DFT results

With ωB97M-V/C-PCM//B3LYP-D4, we obtain for the aqueous cleavage of the Al-N bond of Al(OH)2(H2O)-NHAl(OH)2(H2O) (a cluster model of AlN) by H2O2 (keeping its O-O bond) (3 further explicit waters, etchant at 1 mol/L, a path on which the metal first binds the new group) (remark: this method missed its lab check; the change with temperature is unreliable; the metal has fewer neighbors than in many solids, so may react far more easily than its film; the metal may hold too few waters; ωB97M-V's barriers on metals are below measured ones; forms with a further bridge, which can be much lower, were left out) a log10 of the Eyring rate per bond in s⁻¹ (80 °C, 1 mol/L of etchant) of 5.2. Calculations on a t-ZrO$_{2}$ (001) slab in vacuum (P42/nmc, 2 cation layers) (indexed on a 3.6 × 3.6 × 5.2 Å cell, with 2 H2O taken up on each face per 26 Å² cell) with PBEsol on r²SCAN+rVV10 geometries (remark: not checked against measurements; the film left that phase as it relaxed, and what it became depends on the search) yield an excess energy per surface area (mean of both faces, relative to the crystal and free H2O at 0 K) of -0.263 J/m² and an energy relative to the bulk monoclinic (P21/c) phase and free H2O at 0 K of -133.7 meV per cation. Calculations on a Cl atom (bonded to Al) of intact adsorbed AlMe2Cl on (101) surface of α-cristobalite SiO$_{2}$ with Si-CH$_{3}$ groups at a coverage of 4.9 nm⁻² (coverage 0.61 per nm²) with r²SCAN ΔSCF on r²SCAN+rVV10 geometries (remark: its lab check passed, but had no case like this) yield a core-level Cl 2p3/2 binding energy (from the vacuum level of the adsorbate-free surface, calibrated to one measured line) of 203.31 eV. Calculations on the fragmentation of surface-bound Sc(cyclo[C(CH$_{2}$)CHCHCHCH]) into Sc and cyclo[C(CH$_{2}$)CHCHCHCH] adsorbates on the (111) face of Al$_{3}$Sc (Al/Sc-terminated) with optB88-vdW//rev-vdW-DF2 (remark: the same calculation in rev-vdW-DF2 missed its lab check; a much lower path may exist; DFT didn't follow the whole path) yield an activation barrier from the adsorbed reactant of 1.94 eV. Calculations on the gas-phase dissociation Mn(MeCp)(CO)3 → Mn(MeCp)(CO)2 + CO with B2GP-PLYP-D3(BJ)//ωB97X-D3(BJ) (remark: not checked against measurements; the double hybrid and the other functionals disagree; a ground state's spin is unsure; spin-contaminated) yield a bond dissociation energy at 0 K of 3.35 eV. With ωB97M-V/SMD//B3LYP-D4, we obtain for the second TS of Si-N bond scission by HF in aqueous solution (Si(NH$_{2}$)$_{3}$-NH$_{2}$ cluster model of silicon nitride) (3 further explicit waters, etchant at 1 mol/L, associative path; at this point: Si-N breaks) a Si-N Wiberg bond order (bond to the leaving group) of 0.09, an intrinsic atomic orbital charge on the central Si of 1.85 e and an intrinsic atomic orbital charge on the leaving N of -0.86 e. Calculations on the recoil ejection of SiH from the surface of H/Si(110) with one H atop every surface Si atom (kick along the outward normal to the group SiH as a whole, which has 3 Si-Si bonds to the surface and whose Si lies 1.22 Å below the highest atom, 1.25 nm² cell at 0 K, one trajectory after a recoil of 10.53 eV) with r²SCAN molecular dynamics yield a gain in potential energy (at 6.55 fs) of 0.98 eV, a gain in potential energy (at 13.41 fs) of 2.75 eV, a gain in potential energy (at 21.27 fs) of 4.57 eV, a gain in potential energy (at 29.22 fs) of 5.99 eV, a gain in potential energy (at 42.22 fs) of 6.70 eV and a gain in potential energy (at 55.64 fs) of 7.33 eV. With r²SCAN ΔSCF on r²SCAN+rVV10 geometries, we obtain for a surface Ti atom (bonded to 8 Si, and to F of the adsorbate; 2.1 Å below the adsorbate-free surface's top heavy atom) beside intact adsorbed MoF6 on clean C54-TiSi$_{2}$(001) slab (coverage 0.64 per nm²) (remark: its lab check passed, but had no case like this; the thin slab distorts; the surface is metastable, as it has a lower form; partly dissociated, with a bond stretched by over 18%; at best metastable, as a reacted form is lower; a bond of the surface opens) a core-level Ti 2p3/2 binding-energy shift (relative to the substrate's own line) of 0.60 eV, an initial-state part of the Ti 2p3/2 shift (relative to the substrate's own line) of 0.91 eV and a final-state (screening) part of the Ti 2p3/2 shift (relative to the substrate's own line) of -0.31 eV. With RPBE on r²SCAN geometries, we obtain for Sn on Ta's site in amorphous Ta36Si14N50 (mean over sites) (remark: not checked against measurements; a learned potential made the glass; some hops don't start from their lowest state; some hops end in hardly any well; the glass settled further at some sites; only 1 site gave a value; sites were chosen for an easy hop of the host's atom) a barrier to hop into a neighbouring Ta vacancy of 0.40 eV and an activation energy of the vacancy hop relative to Ta's own (barrier difference less binding) of -1.49 eV. With PBE0-D3(BJ), we obtain for the gas-phase reaction TaH5 + H2S → TaH4(SH) + H2 (remark: not checked against measurements; the reactants first form a complex; the barrier from the reactants' complex may be much higher) an activation enthalpy at 298 K (one step, from separated reactants) of -30.7 kJ/mol and an activation entropy at 298 K and 1 bar (one step, from separated reactants) of -142 J/(mol K). Calculations on an O vacancy defect in sinoite (Si$_{2}$N$_{2}$O) (charge 0, atom: Si with 3 N at 1.75 to 1.76 Å, 1.4 Å from the defect) with r²SCAN ΔSCF (remark: such values missed their lab check; the frozen core may make Si's shifts 10 to 20% too large) yield a core-level Si 2p binding-energy shift (relative to the perfect crystal) of -0.48 eV, an initial-state part of the Si 2p shift (relative to the perfect crystal) of 0.10 eV and a final-state (screening) part of the Si 2p shift (relative to the perfect crystal) of -0.58 eV. With r²SCAN with HSE06 band edges, we obtain for a W dopant on a Ga site in CuAu-ordered GaAlAs$_{2}$ (an ordered alloy, in the growth that favours it most, with chemical potentials relative to the elements of 0 eV for W and -0.75 eV for Ga) (remark: not checked against measurements) a formation energy with Fermi level at valence band top (charge +3) of 2.52 eV, a formation energy with Fermi level at valence band top (charge +2) of 2.03 eV, a formation energy with Fermi level at valence band top (charge +1) of 1.84 eV, a formation energy with Fermi level at valence band top (charge 0) of 2.98 eV, a formation energy with Fermi level at valence band top (charge -1) of 4.71 eV and a formation energy with Fermi level in mid gap of 2.77 eV.